Calculations on Mo2CrB2 (P4/mbm) with r²SCAN yield a total magnetic moment per atom of 0.00 μB/atom.

With r²SCAN, we obtain for SrZrN2 (R-3m) a total magnetic moment per atom of 0.00 μB/atom.

With r2SCAN+rVV10, we obtain for ZnIn2SnSb4 (I-42m) a total magnetic moment per atom of 0.00 μB/atom.

With r²SCAN, we obtain for YCu2P2 (P-3m1) a total magnetic moment per atom of 0.00 μB/atom.

With revTPSS, we obtain for Sr2Ag2Al (Fdd2) a total magnetic moment per atom of 0.00 μB/atom.

Calculations on HgSnSe (Cmme) with r2SCAN+rVV10 yield a total magnetic moment per atom of 0.00 μB/atom.

With r²SCAN, we obtain for Co5Ni7 (Cmmm) a total magnetic moment per atom of 1.19 μB/atom.

With r²SCAN, we obtain for Th2FeAl4Ge2 (I4/mmm) a total magnetic moment per atom of 0.00 μB/atom.

With r2SCAN+rVV10, we obtain for hexagonal ErInO3 (remark: 4f moments left out) a total magnetic moment per atom of 0.00 μB/atom.

Calculations on Cu16Cd8ZrSn7Te32 (I-42m) with r2SCAN+rVV10 yield a total magnetic moment per atom of 0.00 μB/atom.

Calculations on Ag2HgGeTeSe3 (P1) with r2SCAN+rVV10 yield a total magnetic moment per atom of 0.00 μB/atom.

With r²SCAN, we obtain for CuGe2N3 (Cmc21) a total magnetic moment per atom of 0.00 μB/atom.

Calculations on ordered Mg0.8Zn0.2O (C2/m) with HSE06+D3 yield a total magnetic moment per atom of 0.00 μB/atom.

With r²SCAN, we obtain for YUPd6 (P4/mmm) (remark: the magnetic order is undecided) a total magnetic moment per atom of 0.25 μB/atom.

Calculations on AgCu2SbSe4 (I-4) with r2SCAN+rVV10 yield a total magnetic moment per atom of 0.00 μB/atom.

Calculations on claudetite I (arsenic(III) oxide) with r2SCAN+rVV10 yield a total magnetic moment per atom of 0.00 μB/atom.